Calculated properties

| Crystal | Space group | Case | Functional | Remark | Result |
|---|---|---|---|---|---|
| polar orthorhombic (Pca21) HfO2 with Ti on 18.8% of the cation sites | - | stress-free, one quasi-random Hf26Ti6O64 cell, uniform polarization reversal with oxygen crossing the cation planes, through Pbcm | PBEsol | not checked against measurements | ferroelectric switching energy barrier 119.1 meV per formula unit; end-point energy difference of the switching path (final minus initial) at fixed dopant arrangement -1.7 meV per formula unit; P$_s$ along c (ΔP/2) 69.9 μC cm⁻² |
| ZrN | Fm-3m | randomly placed H atoms on N sites, 5.8 per 100 lattice sites, or 12% of the N sites | PBEsol | - | minimum interatomic distance r$_{min}$ for H-H pairs 3.19 Å; d$_{min}$(H–N) 3.18 Å; d$_{min}$(H–Zr) 2.21 Å; minimum interatomic distance r$_{min}$ for N-N pairs 3.17 Å; d$_{min}$(N–Zr) 2.20 Å; minimum interatomic distance r$_{min}$ for Zr-Zr pairs 3.10 Å |
| LaNi$_4$B | P6/mmm, #191 | crystal structure from r2SCAN | LAK | - | product of bulk resistivity and electron mean free path for current along a, with constant mean free path 30.9 ×10⁻¹⁶ Ω m²; ρλ along the c axis at constant λ 8.82 ×10⁻¹⁶ Ω m²; resistivity scaling figure of merit ρλ (constant-λ approximation, from orientation-averaged σ) 16.8 ×10⁻¹⁶ Ω m² |
| molybdenum disilicide | I4/mmm, #139 | Ru substituting for Mo (Ru$_{Mo}$) | r²SCAN + defect scattering theory | not checked against measurements; only the initial slope, as a whole at.% may add far less; may not be converged with the cell's size | average residual resistivity per at.% over crystal directions, dilute limit 103 μΩ cm per at.%; dilute-limit defect resistivity per at.% for current along a 119 μΩ cm per at.%; specific residual resistivity along the c axis (dilute limit) 71.9 μΩ cm per at.% |
| removal of SiH$_3$ from gaseous SnH(SiH$_3$) to leave SnH | - | - | CCSD(T)//ωB97X-D3(BJ) | not checked against measurements | 0 K bond dissociation energy 2.15 eV |
| a-In-Zn-O (cation ratio In:Zn = 1:3) | - | O atom (bonded to 4 Zn at 1.90 to 2.06 Å), melt-quench model no. 2, without defects | LAK on r²SCAN geometries | such values missed their lab check; a learned potential made the glass | C_Q (e²qQ/h) of ¹⁷O 1.35 MHz |
| N_O in amorphous In-Ga-Zn-O (In:Ga:Zn = 4:2:3) | - | threefold O site in the pristine host, with Zn at 1.90 Å and In at 2.05 and 2.19 Å | HSE06 | a learned potential made the glass; not checked against measurements, and a related check on crystals missed; one site in one model; may include the glass's own relaxation | (+/-) defect level above the top of the valence band 1.70 eV |
| an extra N atom in amorphous Ta4N5 | - | mean over cells | r2SCAN | not checked against measurements; the glass itself settled at a site, which makes this unsure; a most stable site has a host atom moved to another place, and a lower one may have been missed; an unconverged hop may be higher; exchange with the host's own atoms wasn't searched, and may be easier; a learned potential made the glass | zero-point correction to the activation energy of diffusion -0.02 eV |
| deposition of solid Mo from gaseous MoO$_2$I$_2$ and CH$_3$CH(CH$_3$)OH by MoO$_2$I$_2$ + 3 CH$_3$CH(CH$_3$)OH → Mo + 3 CH$_3$C(CH$_3$)O + 2 H$_2$O + 2 HI, with all other species gaseous | - | - | ωB97M-V with measured sublimation enthalpies | this method missed its lab check | ΔH$_{rxn}$(298 K) 0.59 eV |
| amorphous Si$_3$N$_4$ with 4.3 NH$_2$ and 4.3 NH per 100 Å² of surface | - | reaction N-H* + Hf(MeCp)2Me2 → N-Hf(MeCp)2Me* + CH4 (Hf(MeCp)2Me2 = dimethylbis(methylcyclopentadienyl)hafnium) at a full inhibitor layer of acetic acid (bound by AcOH + NH2* → C2H3O2* + NH3; 4.3 per nm²), less one molecule per cell,, 1.16 nm² surface unit cell, gas-phase pressure of 10 Pa | transition-state theory on HSE06-D3(BJ)//r²SCAN+rVV10 | not checked against measurements; crowded by its periodic images; its edge-sharing tetrahedra may be unusually reactive; one patch of a glass that a learned potential made; the slab has a lower form; with estimated vibrations | log10 of the surface reaction rate constant relative to the adsorbed state, k in s⁻¹, T = 250 °C -6.2 |
| second transition state in the aqueous cleavage of the Si-Si bond of SiF3-SiH3 (a cluster model of silicon) by water | - | 3 further explicit waters, in pure water, associative path; at this point: Si-Si breaks and 3 H transfers | B3LYP-D4/C-PCM | - | length of the Si–Si bond to the leaving group 3.256 Å; imaginary frequency (absolute value) 163 1/cm |
| amorphous HfO2 with 6.7 OH per nm² | - | reaction O-H* + HfI4 → O-HfI3* + HI at a full inhibitor layer of butanethiol (bound by BuSH + OH* → C4H9S* + H2O; 3.3 per nm²), less one molecule per cell,, 1.19 nm² cell | r²SCAN+rVV10 | not checked against measurements; an unconfirmed saddle; one patch of a glass that a learned potential made | TS energy relative to separated reactants -0.82 eV; E$_{TS}$ − E$_{IS}$, with the adsorbed state as initial state (IS) 0.77 eV; E$_{TS}$(inhibited) − E$_{TS}$(uninhibited), each at its best site 1.32 eV |
| aluminum nitride | - | O substituting for N (O$_{N}$), charge state +1 | r2SCAN | - | distance of the oxygen atom from its nominal lattice position 0.02 Å |
| H-containing amorphous SiBCN (8 at.% H, simulated as Si$_{28}$B$_{24}$N$_{54}$C$_8$H$_{10}$) | - | reaction B-C + NH3 → B-NH2 + H-C of one molecule with one B-C bond, at one 1.62 Å bond picked as typical, with the attacked B bonded to 2 N and 1 C, and the leaving C to 3 B and 1 Si at angles of 104°, 113° and 133° to the bond, with the molecule beside it, before it reacts | r²SCAN+rVV10 | the glass is a bond-switching model; other bonds change too | internuclear distance r between the attacked boron and the leaving carbon 1.60 Å; r(B_attacked–N_molecule) 2.96 Å; N–H distance (N from the molecule, H the transferred atom) 1.02 Å; interatomic distance between the departing C and the migrating H 3.62 Å |
| wurtzite GaN doped with 8.33% Y on the cation sites | - | (0001)-oriented film at +2% biaxial strain, single Ga$_{44}$Y$_4$N$_{48}$ special quasirandom structure, lowest unconstrained polarization-switching path found for 48 formula units | LDA | not checked against measurements | ferroelectric switching energy barrier 91.8 meV per formula unit |
| CaTiO$_3$ (perovskite, 8 f.u. cell, 2 Y in place of Ca, 2 Al in place of Ti) | - | one special quasirandom structure, stress-free, space group P1 | r²SCAN+rVV10 | not checked against measurements | effective coordination number (ECN) of calcium 7.6; greatest distance of any Ca atom from its ideal site 0.26 Å; mean bond distance around Ti 1.946 Å; shortest Ti bond length 1.875 Å; effective coordination number (ECN) of titanium 5.9; greatest distance of any Ti atom from its ideal site 0.07 Å |